Simulation summary

Crystal; Symmetry; System; Method; Result
Sc₄SnN₃; P6₃/mmc; -; r2SCAN; V/N 14 Å³/atom
Nb₃WSe₈; Cm; compare: mixture; RPBE; "V_0 (RPBE) 29.79 Å³/atom; ΔE_f (RPBE) -0.734 eV/atom; maximum local magnetic moment (RPBE) 0.31 μ_B"
MgCd2ZnSe4; I-4; -; r2SCAN; ΔH_f -1.0 eV/atom
In15TcSe16S8; P1; -; r2SCAN+rVV10; incompressibility 17 GPa